| Compound | Symmetry | Case | Method | Remark | Result | measured |
|---|---|---|---|---|---|---|
| monoclinic La3Pd2Ge4 | C2/m, #12 | uniaxial strain ∥ [010]: +0.5% | DFT (r2SCAN) | - | density of states within about 0.2 eV of the Fermi level 0.507 states/eV per atom; energy relative to the unstrained cell 0.184 meV/atom; uniaxial stress, positive in tension 0.428 GPa | - |
| monoclinic CoGeF4 | C2/c, #15 | - | PBE0 | - | largest spin moment on one atom 2.709 μB | - |
| tetragonal YGa2Sb | P4/mmm, #123 | - | TM | doubtful | mean Fermi velocity 6.971 10⁵ m/s | - |
| trigonal FrKNaBi | P-3m1, #164 | - | r2SCAN+D3(BJ)+SOC | - | formation energy -0.5 eV/atom | - |
| monoclinic Ag2SbInTe4 | C2, #5 | in the Ag2SbGaTe4 lattice | DFT (PBEsol) | doubtful | hole mass (harmonic mean over directions) 0.579 m_e | - |
| cubic MnIrCoSn | F-43m, #216 | - | hybrid DFT (HSE06) | - | volume 15 Å³/atom | - |
| cubic LaZn | Pm-3m, #221 | - | DFT (PBEsol) | - | density 6.755 g/cm³; mean distance to the nearest neighbour 3.195 Å; lattice constant a 3.689 Å; mean distance from the La site to its 8 nearest neighbours 3.195 Å | a = 3.75 Å (B2 (CsCl type)) |
| triclinic ZnGa2S2TeSe | P1, #1 | uniaxial strain ∥ [001]: -0.8% | RS-DDH | - | calculated smallest direct gap 2.403 eV; median energy of the optical transitions 6.022 eV | - |
| Zn4SSe2Te | P-4m2 | - | MACE-MPA-0+D3(BJ) (machine-learned potential) | - | bulk modulus 60 GPa | - |
| tetragonal MgAg2GeS4 | I-42m, #121 | - | PET-OMat-S (machine-learned potential) | without LO-TO splitting | highest zone-center phonon frequency 348 cm-1 | - |
| La3Ru2Ge3 | C2/m | +1% biaxial strain in the (010) plane | DFT (r2SCAN) | - | density of states within about 0.2 eV of the Fermi level 0.457 states/eV per atom; energy relative to the unstrained cell 1.841 meV/atom; mean in-plane stress, positive in tension 1.227 GPa | - |
| triclinic C6H10Cl4N4Ni | P-1, #2 | - | HSE06+D3(BJ) | - | calculated smallest direct gap 3.769 eV | - |